DFT results

FeCo2NiB4 (space group Pm), at 16 GPa; LDA; largest spin moment on one atom: 0.000 μB
SnZrSe2Te2, atomically thin sheet; PBE (remark: doubtful); work function: 5.16 eV
Sc2LuLaO6 (space group R32); PBEsol; energy of formation: -3.52 eV per atom
Ti2ZrN3 (space group Immm), (001) biaxial strain, ε = -2%; r²SCAN; lattice constant a: 3.026 Å; lattice constant b: 4.295 Å; lattice constant c: 9.400 Å; density: 6.225 g/cm³; mean distance to the nearest neighbour: 2.110 Å; shortest distance from N to its first shell of neighbours: 2.092 Å
CrScH2 (space group Pmmm); PBEsol; net moment: 0.53 μB per atom
AlInSc2N4 (space group C2/m), shear strain of +1.5% between the [100] and [010] directions; PBE; mean distance to the nearest neighbour: 2.168 Å; shortest distance from Sc to its first shell of neighbours: 2.176 Å; longest distance from Sc to its first shell of neighbours: 2.333 Å
Si3CSn2 (space group P3m1), under 4 GPa pressure; PBEsol; volume: 19.6 Å³ per atom
Ga2Al2GeO8 (space group C2/m); PBE; shortest distance from O to its first shell of neighbours: 1.767 Å; longest distance from O to its first shell of neighbours: 1.964 Å
Mg4S3Te (space group P3m1); PBEsol (remark: doubtful); mean electronic relative permittivity: 4.647; long-wavelength refractive index (mean over directions): 2.156
Ga3NPAs (space group Cm), (001) biaxial strain, ε = +1%; PET-MAD-S 1.6 (machine-learned potential); volume: 17.8 Å³ per atom
BAlPSb (space group P3m1); MACE-MPA-0 (machine-learned potential); volume: 20.2 Å³ per atom
PbGeCSi (space group P3m1); PBE (remark: doubtful: it includes the strain energy of another functional's geometry); energy of formation: 0.71 eV per atom